{"compound": "Zr₈In", "space_group": "I4/mmm", "method": "r2SCAN meta-GGA", "electrons outside the atoms per formula unit": 0.09}
{"compound": "WNiB₂", "space_group": "Pnma", "method": "r2SCAN meta-GGA", "states at the Fermi level [per eV per atom]": 0.22}
{"compound": "SrAl2Sb2O7", "space_group": "R32", "method": "GW (G0W0 from r²SCAN)", "computed least direct gap [eV]": 5.88, "quasiparticle weight at valence top": 0.80, "quasiparticle weight at conduction bottom": 0.83, "computed band gap with spin-orbit coupling [eV]": 5.63, "computed least direct gap with spin-orbit coupling [eV]": 5.86}
{"compound": "Y₃In₃HfSe₈", "space_group": "R3̄m", "method": "r²SCAN+rVV10", "gap slope with pressure [meV/GPa]": -183, "computed gap slope with log volume [eV]": 6.75, "computed least direct gap slope with log volume [eV]": 6.75, "hydrostatic bulk modulus [GPa]": 36.9}